First-principles data

C vacancy near the interface of SiO2 on 4H-SiC(11-20), site coordinated to 4 Si in the 4H-SiC layer, at a distance of 3.8 Å from interface 2 / HSE (remark: one site in one model; a metastable level; includes a wider rearrangement of the stack; the carrier is trapped on other atoms nearby; this method missed its lab check) / Fermi level above the 4H-SiC VBM at which charge states -1 and -2 have equal formation energy 2.57 eV / EC − ε(-1/-2) of 4H-SiC 0.57 eV / E(-1/-2) − EV, with EV of amorphous SiO2 4.69 eV / thermodynamic transition level (-1/-2), energy below the conduction band minimum of amorphous SiO2 2.78 eV